(110)-oriented ZnTe surface (F-43m, no. 216), 13.1-Å-thick slab by MACE-MPA-0 (machine-learned potential) -> E_surf 0.20 J m⁻²; vs expt.: surface energy = 0.56 J/m² ((110) face, fracture energy, fracture experiments)
Bi2Sb2Te5Se (Cm), (010) surface, 4.3 Å film by r²SCAN (remark: doubtful: it includes the strain energy of another functional's geometry) -> E_surf 0.18 J m⁻²